Computed values

Crystal, Space group, Method, L* value, Color coordinate a*, b* (CIELAB color), C* (CIELAB color)
MgAg4Al2, R-3m, DFT-r2SCAN, 86, 1, -1, 1
Ca4InGeN2, No. 38, DFT-r2SCAN, 72, 0.00, 9, 9